With r2SCAN meta-GGA, we obtain for AgTaCl$_{6}$ (R$\bar{3}$) (remark: without LO-TO splitting) an ω$_{max}$(Γ) of 377 cm^-1.